Calculated properties

[PBEsol ΔSCF on r2SCAN geometries] tungstenite (S2W) [P63/mmc], hydrogen–nitrogen complex (H_i–N_S), 2H polytype, at the measured lattice, charge 0, atom: S with 3 W at 2.40 to 2.42 Å, 3.1 Å from the defect (remark: such values missed their lab check, which had only other elements): S 2p core-level shift (CLS) referenced to the ideal bulk crystal = -0.04 eV
[r²SCAN] α-Ge, chromium at an interstitial site (remark: a lower state may be missing): unpaired-electron count n_unp at a net charge of +1 = 5, local magnetic moment on the Cr atom in charge state +1, within its PAW sphere = 3.56 μ_B
[r²SCAN] a-InGaZnO4 obtained at a quenching rate of 3 K ps⁻¹, Ga atom (neighbours O at 1.87, 1.90, 1.96, 1.96 and 2.02 Å; nearest metal In at 2.95 Å; 4.26 Å from the defect) at interstitial H (charge 0; as H on metal; nearest metals Zn at 1.8 Å, Ga at 2.7 Å, Zn at 2.8 Å, Ga at 3.1 Å and Ga at 3.2 Å) (remark: a learned potential made the glass; this form is never the stable one in HSE06): s contribution to the local spin moment in the PAW sphere = 0.000 electrons, p-orbital spin population in the atom's PAW sphere = 0.002 electrons, d component of the site-projected spin magnetisation (PAW sphere) = 0.002 electrons
[HSE06] α-Al2O3, iron-for-aluminum substitution, charge +1, spin 1, about C1 symmetry, nucleus: Al with 6 O at 1.84 to 1.99 Å, 2.81 Å from the atom with the most spin (remark: the isotropic part lacks core polarization): isotropic hyperfine parameter a for ²⁷Al = 5.77 MHz, ²⁷Al dipolar hyperfine coupling b (A∥ = a_iso + 2b) = 1.16 MHz
[rev-vdW-DF2] solid Dy(iPr-guan)3, molecular crystal, space group P-1, 2 formula units per primitive cell: calculated density = 1.325 g cm⁻³, lowest non-acoustic phonon frequency at the Gamma point = 26 cm-1
[HSE06] Zn-V co-doped wurtzite AlN with 4.17% Zn and 2.08% V on the cation sites, stress-free, one quasi-random Al45Zn2VN48 cell, single domain (remark: not checked against measurements): e33 = 1.51 C/m2, e31 = -0.57 C/m2, e15 = -0.30 C/m2, effective piezoelectric stress coefficient e31,f of a clamped film = -1.03 C/m2
[r2SCAN with half a core hole] amorphous indium gallium oxide with an atomic In:Ga ratio of 3:1, O atom (neighbours In at 2.08 Å (which has 4 O), In at 2.09 Å (5 O), In at 2.63 Å (6 O); 3.28 Å from the defect) at an O vacancy (charge 0; the missing O was bonded to 3 In and 1 Ga; nearest metals In at 1.9 Å, In at 2.2 Å, In at 2.5 Å, Ga at 3.1 Å and Ga at 3.5 Å), 1 eV broadening, energy scale calibrated to ZnO's measured peak (remark: such values missed their lab check; a learned potential made the glass; it may ionize in a larger cell; includes a lasting rearrangement of the glass): oxygen K-edge photoabsorption onset (defined by σ reaching 0.25 Mb) = 529.41 eV, E_centroid (O K-edge XAS, 528–548 eV) = 537.75 eV, oxygen K-edge absorption peak energy (1st of 2 peaks) = 532.8 eV, hν at the 2nd of 2 O K-edge absorption maxima = 537.5 eV
[r2SCAN+rVV10] hydroxylated monoclinic HfO2(001), with 7.6 bridging OH per nm², reaction O-H* + GaMe3 → O-GaMe2* + CH4 (first ligand exchange), 1.06 nm² cell (remark: charges from the smooth valence density): transition-state Bader charge of the reacting hydrogen atom = 0.43 e, transition-state Bader charge of the reacting gallium atom = 1.43 e, transition-state Bader charge of the reacting carbon atom = -0.42 e
[r²SCAN] wurtzite AlN [P63mc], hydrogen–scandium complex (H_i–Sc_Al), charge +1, Cs symmetry, local vibrational mode: the highest of 3, mainly a stretch of N-H: harmonic vibrational wavenumber = 3269 cm-1, ω_harm (defect H → D) = 2387 cm-1, harmonic frequency ω with nitrogen-15 substituted for one nitrogen-14 atom at a distance of 1.03 Å from the defect's hydrogen = 3262 cm-1
[ωB97M-V/SMD//B3LYP-D4 with no outer waters] C3H11N2 monocation in an aqueous medium, singlet, protonated at amine N; ligand, in any protonation state: 1,3-diaminopropane: HOMO energy = -9.732 eV, E(LUMO) (may correspond to a diffuse state) = 1.217 eV, ΔG_solv (implicit solvent) = -258.7 kJ mol⁻¹, dipole moment about the center of mass = 4.58 D
[HISS] beta-Si3N4 [P63/m], O on N's site, on the N site with 3 Si neighbours at a mean 1.73 Å, net spin 0 μB at charge +1 and 1 μB at charge 0 (remark: one charge is never the lowest (negative U); such values missed their lab check): ΔE_rel at q = +1, initial geometry q = 0 = 2.86 eV
[LDA] anatase TiO2:Zr (1 Zr_Ti per 8 f.u.), (001) film at 0% biaxial strain, space group P-42m, the ideal anatase cell's axes a ≤ b, single domain at 0 K and fixed strain (remark: the same calculation in r2SCAN+rVV10 missed its lab check): mean static relative permittivity = 50.5, static k value in the film thickness direction = 25.1, εs along a = 63.1, b-axis static k value = 63.1, static dielectric constant along c = 25.1
[DD-PBE0 on HSE06 geometries] wurtzite ZnO [P63mc], vacancy of Zn, charge +1, spin 3/2, about C3v symmetry, nucleus: Zn with 4 O at 1.94 to 2.00 Å, 2.0 Å from the atom with the most spin, mean of 6 alike: eQV_zz/h (⁶⁷Zn) = 16.8 MHz, integrated spin magnetization in the atom's Voronoi volume = 0.006 electrons
[r²SCAN] Nb at the coincidence interface of Mo(110) with bcc Ta(110), substituting on the most compressed Mo site, one solute atom per 0.63 nm², matched at 9:8 surface cells, rotated by 19.5°, Ta strained by 1.1% and 1.1% (remark: not checked against measurements; an idealized interface, with no sites tried inside the Ta; an atom of the conductor has entered the other material): dopant or impurity segregation energy, bulk Mo substitutional site as zero (negative if trapped) = 0.07 eV
[PBE0-D3(BJ)] gaseous MoHCl3(PMe3)2: central-atom Mo charge from Bader charge analysis = 1.54 e
[ωB97X-D3(BJ)] gaseous GeH3(OiPr)⁺, doublet, cation of: isopropoxygermane: Hirshfeld charge of the germanium atom = 0.51 e, Hirshfeld charge on each terminal H atom bonded to the central Ge = -0.01 e, isopropoxide ligand charge (Hirshfeld) = 0.50 e, Ge Hirshfeld spin population = 0.02, Hirshfeld spin on each terminal H bound directly to the central Ge = 0.02, Hirshfeld ρ_spin(OiPr) = 0.95